DFT results

Crystal & Symmetry & Case & Method & Result \\
\hline
Ca2Ir4InGe3 & P-4m2 & -1.2% uniaxial strain along [001] & r²SCAN+D3(BJ) & density of states N(E) averaged over approximately EF ± 0.2 eV 0.409 states/eV per atom; strain energy Es 0.728 meV/atom; applied uniaxial stress (σ > 0 for tension) -1.285 GPa \\
Sc4Bi3Se & Cmmm & - & mBEEF & density of states N(E) averaged over approximately EF ± 0.2 eV 0.358 states/eV per atom \\
Mo2Ag3Co3 & Amm2 & on the lattice of Mo2Ru3Co3 & r2SCAN & density of states N(E) averaged over approximately EF ± 0.2 eV 1.012 states/eV per atom \\
Mn5FeCo4 & P4/mmm & - & LDA & density of states N(E) averaged over approximately EF ± 0.2 eV 1.026 states/eV per atom; electron spin polarization in an energy window around EF 78.11 %; largest single-site spin moment (m_max) 2.723 μB \\